formula	space group	method	result	measured
rubidium ferrite (RbFeO2)	I-42d, No. 122	HSE06	calculated smallest valence-to-conduction band separation at the same k-point 4.77 eV	-
EuAu4Cd2	I4/mmm, No. 139	r2SCAN	largest local moment 6.79 μB; saturation magnetization 0.57 T; magnitude of the spin polarization at the Fermi level 31 %; energy by which FM order is favored over the best competing order 6 meV per magnetic atom	-
NaSbSe2	R-3m, No. 166	r2SCAN	calculated smallest valence-to-conduction band separation at the same k-point 1.17 eV	NaSbSe2 (Fm-3m): band gap 1.3 eV (298 K, approximate)
sodium indate (NaInO2)	R-3m, No. 166	PBE	formation enthalpy -1.62 eV atom⁻¹	-